At the r2SCAN+D3(BJ) level, a neutral V_Al center (8-fold site) in RhCu2Al3 (P-3m1, trigonal) (36-atom supercell, elemental reference states) (remark: doubtful) shows a formation enthalpy of 1.91 eV.
According to LDA, a neutral V_Hf center in Hf2TiNi4Si4 (Immm, orthorhombic) (33-atom supercell, elemental reference states) (remark: doubtful: it includes the strain energy of another functional's geometry) has a formation enthalpy of 4.58 eV.